First-principles data

At the revPBE+D3(BJ) level, Zn₂BaAs₂ (space group Pnma) (remark: doubtful: it includes the strain energy of another functional's geometry) shows an enthalpy of formation of -0.6 eV per atom.
According to PBE+D3(BJ), AgLaO₂(112̄0) (space group R3̄m) (thickness t = 5.7 Å) has an electron affinity of 1.7 eV.
According to DFT-r2SCAN, a neutral Sb vacancy in InGa2N2Sb (space group Cm) (30-atom cell) has a mean density of states in a window of roughly ±0.4 eV centred on EF of 0.113 states/eV per atom.
At the DFT-PBE level, TiTaN2 (space group P-3m1) shows a lattice constant a of 2.935 Å and a cell length c of 5.594 Å.
At the PBE0 level, Zn2SiGeAs4 (space group I-4) shows a theoretical E_gap of 1.7 eV.
According to DFT-PBE, cotunnite-type barium chloride(010) (thickness t = 4.7 Å) has an IP of 7.9 eV.
At the DFT-PBE level, VTiO₄(100) (space group Cmmm) (thickness t = 12.9 Å) (remark: doubtful) shows a vacuum work function of 5.7 eV.
At the DFT-PBEsol level, TiHfPb₂O₆ (space group I4/m) shows a Γ-point frequency of the computational cell's topmost phonon branch of 795.8 cm-1.